[hybrid DFT (HSE06)] Nb5B6 in Cmmm, cell chosen so that a < b (remark: not checked against measurements): Fermi surface area summed over both spins = 23.7 Å⁻², mean Fermi velocity = 7.39 ×10⁵ m/s, density of states at the Fermi level = 0.230 states/(eV atom)
[DFT (r2SCAN)] MoCo2B4 in Immm (remark: not checked against measurements): Fermi surface area summed over both spins = 20.9 Å⁻², mean Fermi velocity = 4.66 ×10⁵ m/s, density of states at the Fermi level = 0.254 states/(eV atom)
[RPBE] C14 YOs2 in P63/mmc (remark: not checked against measurements; the lattice has imaginary phonons at 295 K in one or more functionals): Fermi surface area summed over both spins = 29.7 Å⁻², mean Fermi velocity = 3.28 ×10⁵ m/s, density of states at the Fermi level = 1.20 states/(eV atom)